Calculated properties

Calculations on the metal atom (of those within 4 Å) whose 1s level changes most at an O vacancy (charge +2) in amorphous Ga-Zn oxide (Ga:Zn = 5:1) with r2SCAN ΔSCF (remark: not checked against measurements; a learned potential made the glass; most sites include a lasting rearrangement of the glass) yield a 1-sigma scatter of the Zn 2p core-electron binding energy shift (ΔCEBE) across 7 sites where the atom concerned is zinc of 0.44 eV.
Calculations on an O atom (neighbours Ga at 1.88 Å (which has 5 O), Zn at 1.91 Å (4 O), Zn at 1.98 Å (5 O), Zn at 2.34 Å (5 O)) in a-Ga-Zn-O (cation ratio Ga:Zn = 1:1) (defect-free, quenched sample 4, 1 eV broadening, energy scale calibrated to ZnO's measured peak) with LAK with a full core hole on r2SCAN geometries (remark: such values missed their lab check; a learned potential made the glass) yield a rising-edge energy at 0.25 Mb in the O K-edge absorption spectrum of 532.23 eV, a normalized first moment of the O K-edge XAS spectrum over 528–548 eV of 538.73 eV, an energy position of peak 1 of 2 in the O K-edge X-ray absorption near-edge structure of 534.2 eV and an absorption peak position E_peak at the O K edge (peak 2 of 2) of 537.7 eV.
Calculations on the sulfur-sulfur pair (S_O–S_O) in beta-Ga2O3 in No. 12 (charge +2, on the O site with 3 Ga at 1.84 to 1.94 Å, atom: Ga with 3 O at 1.80 to 1.83 Å and 1 S at 2.27 Å, 2.3 Å from the defect) with r2SCAN yield a net Bader charge on Ga in the ground state of 1.81 e and a Δq_Bader(Ga) relative to the pristine bulk of -0.10 e.
Calculations on the gas-phase ion-pair formation e⁻ + SbCl2(SMe) → SbCl2⁻ + SMe⁺ (rearranged) + e⁻ with CCSD(T)//ωB97X-D3(BJ) (remark: not checked against measurements; a ground state's spin is unsure) yield a thermochemical threshold at 0 K of 8.52 eV.
With HSE06 on r2SCAN geometries, we obtain for a Zn atom (bonded to 4 O and 1 H; to 4 O without the defect; 1.81 Å from the defect) at interstitial H (charge -1; as H on metal; nearest metals In at 1.8 Å, Zn at 1.8 Å, Zn at 2.8 Å, Zn at 2.9 Å and Zn at 3.0 Å) in a-In-Zn-O (cation ratio In:Zn = 1:5) (remark: such values missed their lab check; a learned potential made the glass; usually not the lowest form at this charge; the sign means little, as η is near 1) a ⁶⁷Zn quadrupole coupling C_Q (eQV_zz/h) of -23.5 MHz.
Calculations on CH3CH(CH3)NCCH3* → CH3CH(CH2)NCCH3* + H* on Co/Si-terminated CoSi2(110) with harmonic transition-state theory on rev-vdW-DF2 (remark: this method missed its lab check on barriers) yield a log10(k_f/s⁻¹) at 200 °C of 4.8, a log10(k_f/s⁻¹) at 300 °C of 6.2, a log10(k_f/s⁻¹) at 400 °C of 7.2 and a log10 k_b (s⁻¹ per site, unit coverages) at 300 °C of 8.1.
With ωB97M-V without VV10//ωB97X-D3(BJ), we obtain for gaseous NbCl5(PMe3) (name: pentachloro(trimethylphosphine)niobium) a dipole moment μ of 5.76 D.
Calculations on the Al-terminated NiAl(100) slab with Ag substituted at one Al site 2.9 Å below the surface with RPBE on rescaled rev-vdW-DF2 geometries (remark: the same calculation in rev-vdW-DF2 missed its lab check on pure metals) yield a segregation energy ΔE_seg referenced to a like site 5.7 Å beneath the surface (negative values favour this site) of -0.42 eV.
Calculations on the etch step *GaF + F2(g) → *GaF-F + F (on 1 As), where F is shared with Ga (F2 splitting its F-F bond; once the site has reacted with 1 F2) on unpassivated GaAs(110) surface (1.35 nm² cell) with r2SCAN+rVV10 (remark: charges from the smooth valence density) yield a combined Bader charge of the atoms originally in the gas phase, with the products still adsorbed of -1.41 e.
With rev-vdW-DF2, we obtain for the reaction Ni(CH2CHCH2)(Cp)* → Ni(cyclo[CCHCHCHCH])(CH2CHCH2)* + H* on Ni/Si-terminated NiSi(111) precovered with 3.5 CH3 per nm² (1.16 nm² cell) (remark: this method missed its lab check on clean surfaces' barriers; the layer rearranges into a higher form than its reference, and a lower one may exist; the barrier may be far too high, as the path may not begin at the reactant's lowest pose) a transition-state energy relative to the adsorbed reactant of 1.17 eV.
With rev-vdW-DF2, we obtain for the reaction Al(C2H5)* → Al* + C2H5* on Al/Ru-terminated RuAl(110) (remark: this method puts whole depositions too far uphill) a reaction energy relative to isolated adsorbed species, without coadsorbate interactions of 0.12 eV.
Calculations on polar orthorhombic HfO2 (space group 29) with cation-site Gd at 6.25% and compensating O vacancies on 1.56% of the O sublattice ((001) film at -2% biaxial strain, one quasi-random Hf30Gd2O63 cell, uniform polarization reversal with oxygen crossing the cation planes, through Pbcm) with PBEsol (remark: not checked against measurements) yield a barrier height for polarization switching of 139.3 meV per formula unit, a relative energy of the reversed state (initial state = 0, dopants not redistributed) of 2.8 meV per formula unit and a spontaneous polarization P_s (half the switched charge along c) of 66.4 μC/cm².
With r2SCAN+rVV10, we obtain for antipolar orthorhombic (Pbca) Hf0.5Zr0.5O2 doped with 12.5 cat.% Ga, charge-compensated by oxygen vacancies on 3.12% of the O sites (clamped to the polar phase's (001) plane at 0% biaxial strain, in its own lowest orientation, one quasi-random Hf14Zr14Ga4O62 cell) an average effective coordination number of O of 3.3 and a mean bond distance of O to its bonded neighbours of 2.116 angstrom.
Calculations on the reaction O-H* + BCl3 → O-BCl2* + HCl (first ligand exchange) on hydroxylated ZnO(0001) (wurtzite) with 5.6 μ-OH per nm² (1.08 nm² cell) with r2SCAN+rVV10 (remark: other bonds change too; the polar slab has an unscreened field; the saddle may be that of another motion) yield a zero-point correction to the activation barrier (from an intermediate) of -0.15 eV and a ZPE correction to the TS energy (relative to separated reactants) of -0.06 eV.
Calculations on an isolated slab with 6 metal-atom layers built from bulk P42/nmc Hf0.5Zr0.5O2 in the (001) orientation (indexed on a 3.6 × 3.6 × 5.2 Å cell, Hf and Zr in alternate planes, with 4 H2O taken up on each face per 26 Å² cell) with r2SCAN+rVV10 (remark: not checked against measurements; it may have no barrier to the lower form; some molecules are loosely bound and turn easily; sensitive to the arrangement of H; only metastable) yield a size of the vacuum-level shift from one face to the other of 0.08 eV.
With r2SCAN+rVV10, we obtain for a bilayer of HfSSe (S-Hf-Se from the bottom) on SnS2 with its upper layer shifted 1/6 of the cell's long diagonal from AbC CaB stacking (sites lettered from the bottom, anions in capitals, strained to a common lattice, AbC AbC is at 1/3) (remark: not checked against measurements) an energy difference ΔE from the AbC AbC configuration of 47.40 meV per unit cell, a perpendicular distance between facing atomic planes of neighbouring layers of 3.405 angstrom and an electrostatic potential step Δφ across the slab (vacuum above minus below) of -81.4 mV.
Calculations on a Si dangling bond (backed by two Si and one Ge, a model of the Pb1 centre) near the interface of SiO2 on Si0.5Ge0.5(001) with the in-plane lattice parameter of the Si0.5Ge0.5 fixed to that of Si (1.0 Å into the Si0.5Ge0.5 from interface 1, total charge 0, reaction: Si• + HCl → Si-Cl + H) with LC-ωPBE (remark: one path at one site in one model; a route with other bond changes is lower; not checked against measurements) yield an energy of the transition state with respect to the neutral dangling bond plus free HCl of 2.06 eV.
Calculations on an antiparallel CdCl2-on-ZrSe2 bilayer along the AbC AcB → AbC BaC sliding path (sites lettered from the bottom, anions in capitals, strained to a common lattice) with r2SCAN+rVV10 (remark: not checked against measurements) yield a sliding barrier out of AbC AcB stacking of 17.77 meV per unit cell, a sliding barrier normalized by interface area, out of AbC AcB stacking of 1.422 meV/Å², a sliding barrier out of AbC BaC stacking of 8.74 meV per unit cell and an interlayer shear strength τ_s out of AbC AcB stacking of 301 MPa.
Calculations on the reaction Ru(CH2CHCHCH2)(PhEt)* → Ru(CH2CHCCH2)(PhEt)* + H* on Ru(10-15) precovered with 5.9 NH per nm² (1.69 nm² cell, PhEt: ethylbenzene) with harmonic transition-state theory on rev-vdW-DF2 (remark: this method missed its lab check on clean surfaces' barriers; the layer rearranges into a higher form than its reference, and a lower one may exist; the search may have missed a lower arrangement of the layer; may be too fast, as any rise to the separated fragments isn't counted) yield a log10(k_f/s⁻¹) at 200 °C of -2.4, a log10(k_f/s⁻¹) at 300 °C of 0.4, a log10(k_f/s⁻¹) at 400 °C of 2.4 and a log10(s_r) at 300 °C, with s_r the reactive sticking coefficient without blocking by the layer of 0.0.
Calculations on thermal Rh ALD on a Rh(211) substrate with RhCp(CO)2 as the precursor, O3 as the first co-reactant and H2 as the second (doses: 10 Pa for 2 s then 100 Pa for 10 s then 100 Pa for 10 s, with 5 s purges) with a mean-field microkinetic model on RPBE//rev-vdW-DF2 (worse than guessing on published processes) (remark: this model missed its lab check; every site acts as a step edge in the model; the precursor already loosens a ligand as it lands; the model has no sink for the precursor's carbon, so any that stays limits growth; saturation is unsure, as dense layers rebuild the surface; the window has gaps) yield a minimum ALD-window substrate temperature (50–400 °C scanned) of 50 °C.
With ωB97M-V/SMD//B3LYP-D4, we obtain for the third transition state in the aqueous cleavage of the Si-O bond of Si(OH)3-OH by HF (4 further explicit waters, etchant at 1 mol/L, associative path; at this point: Si-O breaks) a Si–O(leaving group) Wiberg bond index of 0.19, an intrinsic atomic orbital (IAO) charge on the Si center of 1.96 e and an intrinsic atomic orbital (IAO) charge of the departing oxygen of -0.77 e.
With r2SCAN, we obtain for an iridium-on-tungsten substitution in WC in No. 187 (rich limits set by the pure elements or spontaneous vacancies, ignoring other compounds) (remark: not checked against measurements) a dissolution energy of Ir from bulk Ir (W-rich) of 1.90 eV and a dissolution energy of Ir from bulk Ir (C-rich) of 1.44 eV.
With LC-ωPBE-D3(BJ)/SMD//B3LYP-D4, we obtain for aqueous Ge–N bond cleavage by HF and H3O⁺ in the GeF3-NH2 cluster model of an oxidized germanium nitride surface (3 further explicit waters, etchant at 1 mol/L, its parts already together, associative path) (remark: this method missed its lab check) a free energy of the fourth transition state (Ge–N bond breaking with hydrogen transfer) with respect to the isolated reactants at 25 °C of 17.5 kJ/mol and a relative Gibbs energy of the post-reaction complex (25 °C, separated reactants as zero) of -111.5 kJ/mol.
With HISS, we obtain for an antimony-on-yttrium substitution in C-type Y2O3 (on the Y site with 6 O neighbours at a mean 2.28 Å, net spin 0 μB at charge 0 and 1 μB at charge -1, in a metastable form at charge -1) (remark: one charge is never the lowest (negative U)) a ΔQ (0/-1) of 6.32 amu^½ Å and a largest atomic displacement between the 0 and -1 charge states of 0.51 angstrom.
Calculations on the zinc-vacancy pair (Zn_Al–Vac_Al) in wurtzite AlN (net spin 3 μB at charge -1 and 2 μB at charge -2) with DD-r2SCAN (remark: the spin is unsure; the pair isn't bound at some charges) yield a ΔQ (-1/-2) of 1.17 amu^½ Å and a largest atomic displacement between the -1 and -2 charge states of 0.13 angstrom.
Calculations on the fluorine-nitrogen pair (F_O–N_O) in theta-Al2O3 in No. 12 (charge -1, spin 1/2, on the O site with 3 Al at a mean 1.83 Å and the O site with 4 Al at a mean 1.93 Å, about C1 symmetry, nucleus: Al with 4 O at 1.78 to 1.85 Å, 2.6 Å from the atom with the most spin) with PBEsol on HSE06 geometries (remark: this charge is never the stable one) yield a ²⁷Al quadrupolar coupling constant of 4.09 MHz and a N↑ − N↓ in the atom's Voronoi cell of 0.164 electrons.
Calculations on the boron-magnesium pair (B_Si–Mg_Si) in α-quartz SiO2 in No. 154 (charge -1) with r2SCAN (remark: such values missed their lab check) yield an O 1s XPS binding energy shift from the pristine host (initial-state approximation, one atom 4.0 Å away from the defect center) of -0.98 eV, a Si 2p XPS binding energy shift from the pristine host (initial-state approximation, one atom 4.1 Å away from the defect center) of -1.60 eV, a Si 2p XPS binding energy shift from the pristine host (initial-state approximation, one atom 4.3 Å away from the defect center) of -0.39 eV, a Si 2p XPS binding energy shift from the pristine host (initial-state approximation, one atom 4.4 Å away from the defect center) of -1.62 eV, an O 1s XPS binding energy shift from the pristine host (initial-state approximation, one atom 4.5 Å away from the defect center) of -1.19 eV and an O 1s XPS binding energy shift from the pristine host (initial-state approximation, one atom 5.0 Å away from the defect center) of -1.01 eV.
Calculations on the band of the bend of OH bonded to Ga (mixed with the Mo-O stretch of OH bonded to Mo; one mode per cell) at the reacting site after the step O-MoO2Cl* + H2O → O-MoO2(OH)* + HCl (earlier: MoO2Cl2 binds at O-H and loses Cl as HCl) on amorphous InGaZnO4 with 6.9 OH per nm² (1.2 nm² cell) with r2SCAN+rVV10 (remark: such values missed their lab check in r2SCAN+rVV10; one small patch, and a learned potential made the glass; the product may have lower forms) yield a band position (harmonic approximation) of 852 cm-1.
With r2SCAN with half a core hole, we obtain for an O atom (neighbours Zn at 1.92 Å (which has 4 O), In at 2.06 Å (5 O), In at 2.14 Å (6 O)) in In-Ga-Zn oxide (amorphous, 10:1:1 metal atomic ratio) (defect-free, quenched sample 3, rearranged to a lower form, 1 eV broadening, energy scale calibrated to ZnO's measured peak) (remark: such values missed their lab check; a learned potential made the glass) a rising-edge energy at 0.25 Mb in the O K-edge absorption spectrum of 531.50 eV, a normalized first moment of the O K-edge XAS spectrum over 528–548 eV of 538.66 eV, an energy position of peak 1 of 3 in the O K-edge X-ray absorption near-edge structure of 533.5 eV, an absorption peak position E_peak at the O K edge (peak 2 of 3) of 539.3 eV and an O K-edge absorption peak energy (3rd of 3 peaks) of 546.2 eV.
With LAK on r2SCAN geometries, we obtain for a Zn atom (bonded to 4 O; to 3 O without the defect; 2.45 Å from the defect) at interstitial H (charge -1; as a hydroxyl; nearest metals Zn at 2.4 Å, Zn at 2.5 Å, Zn at 2.6 Å, Zn at 2.6 Å and Ga at 3.2 Å) in a-Ga-Zn-O (cation ratio Ga:Zn = 1:2) (remark: such values missed their lab check; a learned potential made the glass; metals trap two of the electrons, and in HSE06 such forms are almost never as stable as charge +1; includes a lasting rearrangement of the glass; the sign means little, as η is near 1) a ⁶⁷Zn quadrupole coupling C_Q (eQV_zz/h) of 24.5 MHz.
With r2SCAN-D4//ωB97X-D3(BJ), we obtain for the gas-phase proton-transfer reaction BCl2CH3 + HCl → BCl3 + CH4 a molar reaction enthalpy Δ_rH at T = 298 K of -64.6 kJ/mol.
With HSE06 on r2SCAN geometries, we obtain for an O atom (bonded to 4 Zn; 2.84 Å from the defect) at an O vacancy holding one H (charge +1; as H on metal; the missing O was bonded to 3 In and 1 Zn; nearest metals In at 2.0 Å, Zn at 2.2 Å, In at 2.2 Å, In at 2.7 Å and Zn at 3.3 Å) in amorphous In-Zn oxide (In:Zn = 2:1) (remark: such values missed their lab check; a learned potential made the glass) a ¹⁷O quadrupolar coupling constant C_Q of 2.46 MHz.